DFT results

[r2SCAN] Cd4OS3 [I-42m], (102) face: γ_surf = 0.50 J/m^2